1. gaseous Ta(NtBu)F⁻, doublet, anion of: (tert-butylimido)fluorotantalum: ωB97X-D3(BJ) zero-point energy 3.466 eV